Compound; Space group; Method; μe (n = 10¹⁹ cm⁻³, 600 K, AMSET) [cm2/V·s]
AlSiP; R3m, rhombohedral; AMSET without the carriers' screening of phonons (r2SCAN's bands fitted to HSE06's, with spin-orbit coupling); 92
AgZnInTe3; Cm, monoclinic; AMSET without the carriers' screening of phonons (r2SCAN's bands fitted to HSE06's, with spin-orbit coupling); 223